wurtzite aluminium nitride (P6$_{3}$mc), complex of S at the N position and Li at the Al position, charge 0, spin 1/2, about Cs symmetry, nucleus: N with 4 Al at 1.89 to 1.90 Å, 2.88 Å from the atom with the most spin | r²SCAN on HSE06 geometries | ¹⁴N NQCC: 0.12 MHz | atomic spin population (Voronoi partitioning): 0.040 electrons
amorphous InGaZnO_x (In/Ga/Zn molar ratio 3/1/1), O atom (bonded to 3 In and 1 Zn; to 3 In without the defect; 3.91 Å from the defect) at an O vacancy holding one H (charge +1; as H on metal; the missing O was bonded to 2 In and 2 Zn; nearest metals Zn at 1.5 Å, In at 2.2 Å, In at 2.3 Å, Zn at 2.3 Å and Zn at 3.4 Å) | r²SCAN (remark: such values missed their lab check; a learned potential made the glass; the sign means little, as η is near 1) | electric quadrupole coupling constant C_Q of the O-17 nucleus: 1.99 MHz | EFG asymmetry parameter η: 0.99